DFT results

At the MACE-MPA-0 (machine-learned potential) level, the (001) face of TaNb$_3$O$_8$ (#71) (film thickness 10.5 Å) shows a surface energy of 0.99 J/m².
At the HSEsol level, AgInSe$_2$ (#166) shows a computed gap between filled and empty levels of 0.096 eV.
According to r2SCAN, WMoSi2 (P4mm) has a volume of 14.0 Å³ per atom.
At the r2SCAN level, the (10-10) surface of Zr3CoNi2Al3 (P-62m) (5.9 Å film) shows a density of states within about 0.2 eV of the Fermi level of 0.836 states/eV per atom.
At the HSE06 level, a (010) film of PtNi$_2$ (roughly 11 Å in thickness, outermost Ni sites occupied by Fe) shows a computed band gap of 0.00 eV.
According to r2SCAN, the (110) face of Ag$_2$CdSiSe$_2$Te$_2$ (#42) (film thickness 15.1 Å) has an electron affinity of 4.20 eV.
According to HSE06, the (11$\bar{2}$0) face of SnGe$_4$Se$_4$Te (#160) (film thickness 6.0 Å) has an ionization energy of 5.23 eV.
According to PBEsol, a neutral germanium vacancy defect ($\mathrm{v_{Ge}}$) (site 1 of 3) in YNi$_6$Ge$_6$ (#162) (39-atom supercell, referenced to the pure elements) has a formation energy of 1.59 eV.
According to PBEsol, a neutral Ta vacancy (site 1 of 3) in Ta3Nb3AsP5 (Cm) (36-atom cell, from the pure elements) has a formation energy of 4.10 eV.
At the HSE06 level, Mg substituting for Bi in a sheet of BiSb3S3Te3 (1 in 4) shows a computed widest gap near the Fermi level of 0.921 eV, a computed gap between filled and empty levels of 0.000 eV and a largest spin moment on one atom of 0.068 μB.
According to r2SCAN, Co$_2$Ni$_2$IrAl$_5$ (#12) has a computed band gap of 0.00 eV.
According to MACE-MPA-0 (machine-learned potential), the (110) face of TiMnRuSn (#216) (film thickness 6.5 Å) has a surface energy of 1.65 J/m².